First-principles data

Calculations on neutral Al_Pt in Ca2PtAl3 (space group #194) (36-atom supercell, referenced to the pure elements) with r2SCAN yield a formation enthalpy of 2.34 eV.
Calculations on neutral V_Se (site 4 of 7) in Sn2Ge6Se7Te (space group #6) (32-atom supercell, referenced to the pure elements) with LDA (remark: doubtful: it includes the strain energy of another functional's geometry) yield a formation enthalpy of 2.58 eV.
Calculations on a neutral Cu interstitial in MgC2O4 (space group P21/c) (28-atom cell, from the pure elements) with revTPSS (remark: doubtful: it includes the strain energy of another functional's geometry) yield a formation enthalpy of 3.90 eV.
With HSE06, we obtain for neutral V_I (3-fold site) in RbBeI3 (space group #12) (30-atom supercell, referenced to the pure elements) (remark: doubtful: it includes the strain energy of another functional's geometry) a formation enthalpy of 2.92 eV.
With mBEEF, we obtain for neutral Cu_i in La2AuCu2 (space group #127) (30-atom supercell, referenced to the pure elements) (remark: doubtful: it includes the strain energy of another functional's geometry) a formation enthalpy of 0.51 eV.
Calculations on neutral Hg_i in Na2HgBr4 (space group #65) (28-atom supercell, referenced to the pure elements) with PBEsol yield a formation enthalpy of 0.50 eV.
Calculations on neutral V_Pd in Pt2PdGe (space group #69) (32-atom supercell, referenced to the pure elements) with PET-MAD-S 1.6 (machine-learned potential) yield a formation enthalpy of 0.88 eV.
With SOGGA11, we obtain for neutral V_O (site 1 of 4) in NaNpCO5 (space group #31) (32-atom supercell, referenced to the pure elements) (remark: doubtful: it includes the strain energy of another functional's geometry) a formation enthalpy of 3.82 eV.
Calculations on neutral V_O (site 3 of 4) in MgHfTi2O7 (space group #5) (33-atom supercell, referenced to the pure elements) with PBEsol yield a formation enthalpy of 5.97 eV.
With PBEsol, we obtain for neutral Hg_i in HgZn2SeTe2 (space group #1) (24-atom supercell, referenced to the pure elements) a formation enthalpy of 1.73 eV.
With PBEsol, we obtain for neutral V_Co (site 2 of 8) in TaNbW2Co12 (space group #25) (32-atom supercell, referenced to the pure elements) a formation enthalpy of 2.18 eV.
Calculations on neutral B_S (site 2 of 4) in CaB2S4 (space group #9) (42-atom supercell, referenced to the pure elements) with r²SCAN+D4 (remark: doubtful: it includes the strain energy of another functional's geometry) yield a formation enthalpy of 3.39 eV.
With PET-OMat-S (machine-learned potential), we obtain for neutral Zr_Si in Zr3MnAl3Si2 (space group #189) (27-atom supercell, referenced to the pure elements) a formation enthalpy of 4.19 eV.
With PET-OMAD-S+D3(BJ) (machine-learned potential), we obtain for neutral Si_Hf (site 3 of 4) in HfSiC2 (space group #156) (48-atom supercell, referenced to the pure elements) a formation enthalpy of -0.06 eV.
With r2SCAN, we obtain for neutral V_Pt (site 2 of 2) in FePt3Ni12 (space group #139) (32-atom supercell, referenced to the pure elements) a formation enthalpy of 2.06 eV.
Calculations on neutral V_Zn in 2H-ZnS (S-rich limit, 36-atom supercell) with r2SCAN yield a formation enthalpy of 2.58 eV.
With r²SCAN+D3(BJ), we obtain for neutral Hf_i in Hf2Sn2S5Se3 (space group #156) (48-atom supercell, referenced to the pure elements) (remark: doubtful) a formation enthalpy of -1.15 eV.
Calculations on neutral V_Ba (site 2 of 2) in Ba3Ti2SnO9 (space group #164) (30-atom supercell, referenced to the pure elements) with PBEsol yield a formation enthalpy of 9.19 eV.
With BEEF-vdW, we obtain for neutral V_Mo (site 2 of 4) in Mo7Ag (space group #12) (Ag-rich limit, 32-atom supercell) (remark: doubtful: it includes the strain energy of another functional's geometry) a formation enthalpy of 2.14 eV.
With r2SCAN, we obtain for neutral V_Sb (site 3 of 4) in In3Ga4Sb7 (space group #119) (28-atom supercell, referenced to the pure elements) a formation enthalpy of 3.30 eV.
With PBEsol, we obtain for neutral Ga_P (next to 4 In) in In2GaP3 (space group #31) (24-atom supercell, referenced to the pure elements) (remark: doubtful) a formation enthalpy of 2.05 eV.
With SevenNet-l3i5 (machine-learned potential), we obtain for neutral W_Nb (site 2 of 4) in Nb4W3 (space group #1) (W-rich limit, 35-atom supercell) a formation enthalpy of -0.23 eV.
Calculations on neutral V_Rh in CdRhF6 (space group #148) (32-atom supercell, referenced to the pure elements) with r2SCAN yield a formation enthalpy of 11.52 eV.
With r2SCAN, we obtain for a neutral Si-on-C antisite in Ti4GaSiC2 (space group P-6m2) (32-atom cell, from the pure elements) a formation enthalpy of 4.14 eV.
Calculations on a neutral Ni vacancy in La2Ni2Ga (space group Cmmm) (30-atom cell, from the pure elements) with PBEsol yield a formation enthalpy of 0.68 eV.
Calculations on neutral Ge_Rh in LaRh2GaGe (space group #107) (25-atom supercell, referenced to the pure elements) with PET-OMat-S (machine-learned potential) yield a formation enthalpy of 1.59 eV.
With HSE06, we obtain for neutral V_Nb (site 2 of 3) in Nb5Ge (space group #65) (Ge-rich limit, 24-atom supercell) (remark: doubtful: it includes the strain energy of another functional's geometry) a formation enthalpy of 3.19 eV.
Calculations on neutral Hf_Ga (site 1 of 3) in HfFe6Ga6 (space group #71) (26-atom supercell, referenced to the pure elements) with SevenNet-0 (machine-learned potential) yield a formation enthalpy of -0.32 eV.
With rVV10, we obtain for a neutral S-on-Se antisite (site 1 of 6) in In3Ga5Se6S2 (space group P3m1) (48-atom cell, from the pure elements) a formation enthalpy of -0.39 eV.
With HSE06, we obtain for neutral V_Mo (site 2 of 3) in W4Mo3CrC8 (space group #38) (32-atom supercell, referenced to the pure elements) (remark: doubtful: it includes the strain energy of another functional's geometry) a formation enthalpy of 6.95 eV.
With rVV10, we obtain for neutral V_Te (site 6 of 8) in Sn2BiSb3Te8 (space group #8) (42-atom supercell, referenced to the pure elements) a formation enthalpy of 1.58 eV.
Calculations on a neutral Zn-on-Na antisite (site 1 of 2) in Na2ZnGeO4 (space group Pc) (32-atom cell, from the pure elements) with r2SCAN yield a formation enthalpy of 2.45 eV.